Compound  Symmetry  Method  Remark  Lowest optical phonon at the zone centre (negative if imaginary) [cm⁻¹]
Ba2HfMnO6  Fm-3m  PET-OMat-S (machine-learned potential)  not the ground state  126.6
Cd2Ga2O5  R3m  DFT-PBEsol  -  36.74